r²SCAN gives a W-on-Zr substitution (W<sub>Zr</sub>) (next to 4 Au, 4 In and 4 Zr) in tetragonal Zr<sub>3</sub>Au<sub>2</sub>In [P4/mmm] (on 1 of 12 sublattice sites) (remark: doubtful) an energy of substitution of 2.34 eV. PET-OMat-S (machine-learned potential) gives Cs substituting for K (next to 3 As, 6 K and 1 P) in K4ZnAsP [R3m] (1 in 16) an energy of substitution of 0.16 eV. r²SCAN+rVV10 predicts that a Se-on-Al substitution (Se<sub>Al</sub>) in zinc aluminate spinel (on 1 of 16 sublattice sites) has an energy of substitution of 10.83 eV. PET-OMat-S (machine-learned potential) gives an Au-on-Pd substitution (Au<sub>Pd</sub>) (11-fold site) in orthorhombic BaPd<sub>4</sub>B [Pnma] (on 1 of 16 sublattice sites) an energy of substitution of 0.06 eV. rVV10 predicts that a Nb-on-Pt substitution (Nb<sub>Pt</sub>) in triclinic TiSnPt<sub>2</sub>Se<sub>8</sub> [P-1] (on 1 of 4 sublattice sites) has an energy of substitution of -0.51 eV. BEEF-vdW predicts that an I-on-Se substitution (I<sub>Se</sub>) in B1 cadmium selenide (on 1 of 16 sublattice sites) has an energy of substitution of -0.23 eV. PBEsol gives a Ti-on-Nb substitution (Ti<sub>Nb</sub>) in orthorhombic Nb<sub>2</sub>Pd [Fmmm] (on 1 of 18 sublattice sites) an energy of substitution of -0.11 eV. r²SCAN predicts that In substituting for Sn in SnSiTe3 [P-1] (1 in 6) has an energy of substitution of 0.00 eV. PBEsol predicts that an Ag-on-Cu substitution (Ag<sub>Cu</sub>) in rhombohedral SrAu<sub>2</sub>Cu [R-3m] (on 1 of 8 sublattice sites) has an energy of substitution of 0.01 eV. r²SCAN+rVV10 predicts that an Ag-on-Ni substitution (Ag<sub>Ni</sub>) (site 1 of 2) in tetragonal PtNi<sub>2</sub>Cu<sub>3</sub>Al<sub>6</sub> [P4mm] (on 1 of 8 sublattice sites) has an energy of substitution of 1.72 eV. PBEsol gives Cs substituting for Ba in BaYAgTe3 [Cmcm] (1 in 6) an energy of substitution of 2.09 eV. r²SCAN gives a Cr-on-vanadium substitution (Cr<sub>V</sub>) (next to 2 Ru and 6 V) in tetragonal V<sub>8</sub>Ru [I4/mmm] (on 1 of 24 sublattice sites) an energy of substitution of 0.41 eV. MACE-MPA-0 (machine-learned potential) gives a Cu-on-Be substitution (Cu<sub>Be</sub>) in monoclinic strontium fluoroberyllate [P2<sub>1</sub>/c] (on 1 of 8 sublattice sites) an energy of substitution of 6.13 eV. BEEF-vdW gives Na substituting for Sr in SrRuIr2Ga4 [R-3m] (1 in 4) (remark: doubtful: it includes the strain energy of another functional's geometry) an energy of substitution of 1.51 eV. PET-OMat-S (machine-learned potential) predicts that Cd substituting for In in AgInTe2 [I-42d] (1 in 8) has an energy of substitution of 0.25 eV. PBEsol gives an In-on-Zn substitution (In<sub>Zn</sub>) in hexagonal FrZnAs [P-6m2] (on 1 of 12 sublattice sites) an energy of substitution of 0.67 eV.